Simulation summary

Crystal; Space group; Functional; Result; experiment
NiAs-type PtSn; -; r2SCAN+rVV10; "density 12.95 g/cm³; energy above competing phases -83 meV/atom; cohesive energy 5.35 eV/atom; states at Fermi level 0.34 per eV per atom"; density 13.18 g/cm³ (niggliite, nickeline group)
LiZr2N2Cl2; R-3m, No. 166; rev-vdW-DF2; "density 4.27 g/cm³; states at Fermi level 0.39 per eV per atom"; -
BeGa2GeN4; P-42m; DFT-r2SCAN; "density 5.59 g/cm³; energy above competing phases 33 meV/atom; cohesive energy 4.74 eV/atom"; -
Cu2BeGe2Si3As8; P-4, No. 81; DFT-HSE06; "density 4.84 g/cm³; energy above competing phases 27 meV/atom"; -
CaZrSb; I4/mmm, No. 139; DFT-r2SCAN; "density 5.21 g/cm³; energy above competing phases 68 meV/atom; cohesive energy 4.30 eV/atom; states at Fermi level 0.77 per eV per atom"; -
GaV2O4; I41/amd, No. 141; DFT-r2SCAN; "density 5.36 g/cm³; energy above competing phases -24 meV/atom; cohesive energy 5.79 eV/atom; states at Fermi level 0.17 per eV per atom"; -
AlNbO3; P-6m2; DFT-r2SCAN; "density 5.49 g/cm³; energy above competing phases 0 meV/atom; cohesive energy 6.66 eV/atom"; -
V5Si2N8; P-6m2, No. 187; DFT-r2SCAN; "density 4.91 g/cm³; energy above competing phases 77 meV/atom; cohesive energy 5.96 eV/atom; states at Fermi level 0.32 per eV per atom"; -
In2SbSe2; C2/m; r2SCAN+rVV10; "density 5.99 g/cm³; cohesive energy 3.22 eV/atom"; -
TlTiS2; P63/mmc, No. 194; DFT-r2SCAN; "density 6.13 g/cm³; energy above competing phases 15 meV/atom; cohesive energy 4.37 eV/atom; states at Fermi level 0.59 per eV per atom"; -
Li4In3AlSi4; P-43m, No. 215; r2SCAN+rVV10; "density 3.69 g/cm³; energy above competing phases 31 meV/atom; cohesive energy 3.33 eV/atom"; -
Sc3CO2; Immm, No. 71; DFT-r2SCAN; "density 4.29 g/cm³; energy above competing phases -47 meV/atom; cohesive energy 6.78 eV/atom; states at Fermi level 0.22 per eV per atom"; -
CaNiCo2O6; Pnma, No. 62; r2SCAN+rVV10; "density 5.46 g/cm³; energy above competing phases 38 meV/atom; cohesive energy 5.12 eV/atom"; -
Ti3InN; Pm-3m, No. 221; r2SCAN+rVV10; "density 6.18 g/cm³; energy above competing phases 27 meV/atom; cohesive energy 5.44 eV/atom; states at Fermi level 0.43 per eV per atom"; density 6.15 g/cm³ (cubic, X-ray density)
HgTe7; P3121, No. 152; r2SCAN+rVV10; "density 6.78 g/cm³; energy above competing phases 6 meV/atom; cohesive energy 2.29 eV/atom"; -
Y2Sn3Te6; C2/m, No. 12; r2SCAN+rVV10; "density 5.85 g/cm³; energy above competing phases 39 meV/atom; cohesive energy 3.98 eV/atom"; -